First-principles data

We ran r²SCAN on SrZnSi [P63/mmc] and found that its formation energy per atom is -0.52 eV atom⁻¹. When ordered Ba$_{0.75}$Sr$_{0.25}$F$_{2}$ [I4/mmm] is calculated with r²SCAN, the formation energy per atom is -4.20 eV atom⁻¹. We ran r²SCANh on Cs$_{2}$SiSb$_{2}$ [Ibam] and found that its formation energy per atom is -0.47 eV atom⁻¹. When Zr$_{3}$O [R-3] is calculated with r²SCAN, the formation energy per atom is -1.50 eV atom⁻¹. We ran r²SCAN+rVV10 on In6AlAs7 [R3] and found that its formation energy per atom is -0.39 eV atom⁻¹. We ran r²SCAN on LaAgAl$_{3}$ [I4mm] and found that its formation energy per atom is -0.47 eV atom⁻¹. When Bi$_{12}$TeO$_{20}$ [I23] is calculated with PBEsol, the formation energy per atom is -1.20 eV atom⁻¹. We ran r²SCAN on ordered Cd$_{0.9375}$Zn$_{0.0625}$SeS [R3] and found that its formation energy per atom is -0.46 eV atom⁻¹. When LiIn$_{5}$Se$_{8}$ [F-43m] is calculated with r²SCAN+rVV10, the formation energy per atom is -0.78 eV atom⁻¹. We ran r²SCAN on Rb2Cu2HfTe4 [P42/mcm] and found that its formation energy per atom is -0.86 eV atom⁻¹. We ran r²SCAN on Cu$_{2}$HgGeSeS$_{3}$ [Cm] and found that its formation energy per atom is -0.36 eV atom⁻¹. When SrLaPt$_{6}$P$_{2}$ [P4/nmm] is calculated with r²SCAN, the formation energy per atom is -1.04 eV atom⁻¹.